| compound | space group | theory | shear modulus [GPa] | Young's modulus [GPa] | Poisson ratio | density [g/cm³] | hydrostatic bulk modulus [GPa] | universal anisotropy index |
|---|---|---|---|---|---|---|---|---|
| HfZr3Fe4 | P4/mmm | r2SCAN | 63.0 | 163 | 0.29 | 8.79 | 131 | 0.78 |